At the DFT-PBE level, ordered Zr0.5Ti0.5N in P4/mmm, no. 123 shows a volume of 11 Å³/atom. At the DFT-PBE level, ordered Rb0.5K0.5Au in Fm-3m, no. 225 (at 2 GPa) shows a volume of 31 Å³/atom.